Cl-covered α-cristobalite SiO2(101) (Cl coverage 4.9 nm⁻²), reaction RuO4 → RuO4 (which only trades O with the surface, and is left with no bond to it), 1.63 nm² supercell
functional: rev-vdW-DF2//r2SCAN+rVV10
remark: r2SCAN+rVV10 missed its lab check on barriers
reaction barrier from the adsorbed state: 2.74 eV
transition-state energy referenced to the reactants at infinite separation: 2.46 eV

bare Cu(100), reaction HfCp(NMe2)3 → Hf(C5H5)(NMe2)2* + NMe2* (HfCp(NMe2)3 = (cyclopentadienyl)tris(dimethylamido)hafnium), 1.01 nm² cell
functional: rev-vdW-DF2//r2SCAN+rVV10
remark: r2SCAN+rVV10 missed its lab check on barriers; crowded by its periodic images; the adsorbed molecule has a nearly broken bond
reaction barrier from the adsorbed state: 0.71 eV